According to r2SCAN meta-GGA, the (10-10) surface plane of PtMn3 in P63/mmc has a surface energy of 1.84 J/m².

According to r2SCAN+rVV10, the (201) surface of SbI in C2/m has a surface energy of 0.15 J/m².

At the r2SCAN+rVV10 level, the (210) surface plane of MgLiSbO4 in P4122 shows a surface energy of 1.47 J/m².

According to r2SCAN meta-GGA, the (101) surface plane of AlFe in P4/mmm has a surface energy of 1.80 J/m².

According to r2SCAN meta-GGA, the (011) surface plane of orthorhombic Ca2Ge has a surface energy of 0.79 J/m².

At the r2SCAN meta-GGA level, the (001) surface of LaAu in Pnma shows a surface energy of 0.92 J/m².

At the r2SCAN meta-GGA level, the (11-3) surface of Hf7ZrO16 in P-1 shows a surface energy of 1.24 J/m².

At the r2SCAN meta-GGA level, the (101) surface plane of Zn3TeS2 in Cc shows a surface energy of 0.41 J/m².

At the r2SCAN meta-GGA level, the (001) surface of HfTiZnN in Cmcm shows a surface energy of 1.67 J/m².

According to r2SCAN+D4, the (01-13) surface plane of CS2O3F2 in P3121 has a surface energy of 0.12 J/m².

At the r2SCAN meta-GGA level, the (111) surface plane of GaPd7 in Fm-3m shows a surface energy of 1.44 J/m².

At the r2SCAN meta-GGA level, the (11-20) surface plane of Al2CaAs2O7 in R32 shows a surface energy of 0.82 J/m².

At the r2SCAN meta-GGA level, the (001) surface of K2Mn2Si3O9 in Pc (remark: may be polar) shows a surface energy of 1.08 J/m².

According to r2SCAN meta-GGA, the (010) surface plane of LiIO3 in Pna21 has a surface energy of 0.42 J/m².

According to r2SCAN meta-GGA, the (111) surface plane of AlZn7Ca2 in P-4m2 (remark: perhaps lowered by a distortion) has a surface energy of 1.00 J/m².

According to r2SCAN+rVV10, the (20-1) surface plane of BiO2 in C2/c has a surface energy of 1.12 J/m².

According to r2SCAN meta-GGA, the (211) surface plane of Pt6FeMg in Fm-3m has a surface energy of 2.04 J/m².

At the r2SCAN+U+rVV10 level, the (11-22) surface plane of SnTi2O6 in P-31m shows a surface energy of 1.42 J/m².

According to r2SCAN meta-GGA, the (10-3) surface of HfNb6Mo2 in C2/m has a surface energy of 2.55 J/m².

At the r2SCAN meta-GGA level, the (001) surface plane of In2AsP in P-4m2 shows a surface energy of 0.85 J/m².

According to r2SCAN meta-GGA, the (001) surface plane of Nb5Ba3O15 in P4/mbm has a surface energy of 1.04 J/m².

At the r2SCAN meta-GGA level, the (321) surface plane of Ni4Cu3BiO12 in Im-3 shows a surface energy of 1.32 J/m².

At the r2SCAN+rVV10 level, the (001) surface plane of SnCdSb2 in I-42d shows a surface energy of 0.64 J/m².

At the r2SCAN+rVV10 level, the (100) surface plane of KHS3 in P21 (remark: perhaps lowered by a distortion) shows a surface energy of 0.25 J/m².

According to r2SCAN+rVV10, the (100) surface plane of YSb3S6 in P21/m has a surface energy of 0.28 J/m².

At the r2SCAN+rVV10 level, the (001) surface plane of Cd4TeSe2S in I-42m shows a surface energy of 0.56 J/m².

According to r2SCAN meta-GGA, the (140) surface of TlCrO3 in Pnma has a surface energy of 0.83 J/m².

According to r2SCAN meta-GGA, the (211) surface plane of Ir7Sc4Ge6 in Im-3m has a surface energy of 1.88 J/m².

According to r2SCAN meta-GGA, the (10-11) surface plane of Ga2ZnAu2 in P63/mmc has a surface energy of 0.77 J/m².

At the r2SCAN meta-GGA level, the (111) surface of Ni2GeP in Pbcm (no spin) shows a surface energy of 1.24 J/m².

According to r2SCAN meta-GGA, the (131) surface plane of FeSiB in Cmcm has a surface energy of 0.95 J/m².

According to r2SCAN+rVV10, the (121) surface plane of Au4NaF5 in I4/m (remark: perhaps lowered by a distortion) has a surface energy of 0.36 J/m².